Q: What does RPBE ΔSCF on r²SCAN+rVV10 geometries give for a surface Si atom (bonded to 4 Ni and Si, and to N of the adsorbate; 0.1 Å above the adsorbate-free surface's top heavy atom) beside intact adsorbed SiH2(NHtBu)2 on clean NiSi(010) (Pnma setting, b the shortest axis) (coverage 0.44 per nm²) (remark: its lab check passed, but had no case like this; the thin slab distorts; the surface is metastable, as it has a lower form)?
A: The binding energy of the Si 2p3/2 photoemission line (zero at the Fermi level, calibrated using one measured line) is 99.98 eV and the silicon 2p3/2 core-electron binding energy shift (ΔCEBE) from the same level in the substrate is 0.31 eV.

Task: estimate the HSE06 ΔSCF on r²SCAN+rVV10 geometries result for a surface Si atom (bonded to O, Si and Ge, and to F of the adsorbate; 1.5 Å below the adsorbate-free surface's top heavy atom) beside reacted XeF2 (split into Xe (with no bond to the surface), F (on Ge) and F (on Si)) on Si0.5Ge0.5(100), with OH on each dimer's Si and H on its Ge, on alternate sides of the row (coverage 0.82 per nm²) (remark: its lab check passed, but had no case like this; one random arrangement of the alloy; other products may be lower).
Answer: Si 2p3/2 core-level binding energy (CLBE, from the surface's pre-adsorption vacuum level, aligned to one measured peak) 105.63 eV and silicon 2p3/2 core-electron binding energy shift (ΔCEBE) from the same level in the substrate 1.89 eV

Q: What does PBEsol ΔSCF on r²SCAN+rVV10 geometries give for a surface Si atom (bonded to 4 N, and to N of the adsorbate; 1.4 Å below the adsorbate-free surface's top heavy atom) beside intact adsorbed Hf(NMe2)4 on amorphous Si3N4 terminated with 4.3 F and 4.3 NH per nm² (coverage 0.86 per nm²) (remark: its lab check passed, but had no case like this; one small patch, and a learned potential made the glass; the surface is metastable, as it has a lower form)?
A: The Si 2p3/2 core-level binding energy (CLBE, from the surface's pre-adsorption vacuum level, aligned to one measured peak) is 106.94 eV and the silicon 2p3/2 core-electron binding energy shift (ΔCEBE) from the same level in the substrate is 0.08 eV.

Q: What does HSE06 ΔSCF on r²SCAN+rVV10 geometries give for a Si atom (in Cl5Si2; bonded to 2 Cl and Si, and to O of the surface) of the adsorbed product of the step O-H* + Si2Cl6 → O-Si(SiCl3)Cl2* + HCl (SiCl3 = trichlorosilyl) on AlN(10-10) fully covered with Al-OH and N-H groups (one OH per top Al, one H per top N) (coverage 1.08 per nm²) (remark: its lab check passed, but had no case like this; the surface is metastable, as it has a lower form; the product may have lower forms)?
A: The Si 2p3/2 core-level binding energy (CLBE, from the surface's pre-adsorption vacuum level, aligned to one measured peak) is 107.56 eV.

Q: What does r²SCAN ΔSCF on r²SCAN+rVV10 geometries give for a surface Si atom (bonded to 3 Si, and to Cl of the adsorbate; 0.3 Å below the adsorbate-free surface's top heavy atom) beside the adsorbed product of the step SiCl3* → SiCl2* + Cl* (earlier: Si2Cl6 dissociates at its bond to SiCl3; SiCl3 = trichlorosilyl) on bare Si(100), with buckled dimers (p(2×2)) (coverage 0.85 per nm²) (remark: its lab check passed, but had no case like this; the product may have lower forms)?
A: The Si 2p3/2 core-level binding energy (CLBE, from the surface's pre-adsorption vacuum level, aligned to one measured peak) is 105.12 eV, the silicon 2p3/2 core-electron binding energy shift (ΔCEBE) from the same level in the substrate is 0.88 eV, the initial-state contribution to the substrate-referenced silicon 2p3/2 binding-energy shift is 0.67 eV and the final-state (screening) contribution to the Si 2p3/2 binding energy shift from the substrate line is 0.21 eV.

Q: What does r²SCAN ΔSCF on r²SCAN+rVV10 geometries give for a surface Si atom (bonded to 3 O, and to Cl of the adsorbate; 0.6 Å below the adsorbate-free surface's top heavy atom) beside the adsorbed product of the step HfCl4 → HfCl3* + Cl* on siloxane-terminated α-quartz SiO2(0001) surface (coverage 0.70 per nm²) (remark: its lab check passed, but had no case like this; the product may have lower forms)?
A: The Si 2p3/2 core-level binding energy (CLBE, from the surface's pre-adsorption vacuum level, aligned to one measured peak) is 108.99 eV, the silicon 2p3/2 core-electron binding energy shift (ΔCEBE) from the same level in the substrate is 0.00 eV, the initial-state contribution to the substrate-referenced silicon 2p3/2 binding-energy shift is 0.22 eV and the final-state (screening) contribution to the Si 2p3/2 binding energy shift from the substrate line is -0.22 eV.

Q: What does HSE06 ΔSCF on r²SCAN+rVV10 geometries give for a Si atom (in H3OSi; bonded to 2 H and O, and to 2 O of the surface) of the adsorbed product of the step O-SiH2(NEt2)* + H2O → O-SiH2(OH)* + HNEt2 (earlier: SiH2(NEt2)2 binds at O-H and loses NEt2 as HNEt2) on hydroxyl-covered monoclinic HfO2(-111) with OH densities of 2.3 nm⁻² (terminal) and 2.3 nm⁻² (bridging) (coverage 0.76 per nm²) (remark: its lab check passed, but had no case like this; the product may have lower forms)?
A: The Si 2p3/2 core-level binding energy (CLBE, from the surface's pre-adsorption vacuum level, aligned to one measured peak) is 106.72 eV.

Q: What does r²SCAN ΔSCF on r²SCAN+rVV10 geometries give for a Si atom (in SiH3; bonded to 3 H, and to O of the surface) of the adsorbed product of the step O-H* + SiH3(NiPr2) → O-SiH3* + HNiPr2 on α-Al2O3(0001) after hydroxylation, with 5.1 OH/nm² in terminal and 5.1 OH/nm² in bridging positions (coverage 0.73 per nm²) (remark: its lab check passed, but had no case like this; the product may have lower forms)?
A: The Si 2p3/2 core-level binding energy (CLBE, from the surface's pre-adsorption vacuum level, aligned to one measured peak) is 106.56 eV.